Simulation summary

According to r2SCAN-L, SnPd2Ag (P4mm, tetragonal) has an energy of formation of -0.17 eV per atom.